{"formula": "Cu6BeAl", "sg": "Fm-3m", "xc": "r²SCAN", "G [GPa]": 44, "Young's modulus (Y) [GPa]": 121}
{"formula": "Sc3Cu3Sb4", "sg": "I-43d", "xc": "r²SCAN", "theoretical E_gap [eV]": 0.35}
{"formula": "Hg3MoO6", "sg": "Ia-3", "xc": "r²SCAN+U", "theoretical density [g/cm^3]": 8.43, "energy relative to competing phases [meV/atom]": 140}
{"formula": "SiB2C4SOClF27", "sg": "P1", "xc": "r²SCAN+D4", "bulk modulus [GPa]": 6}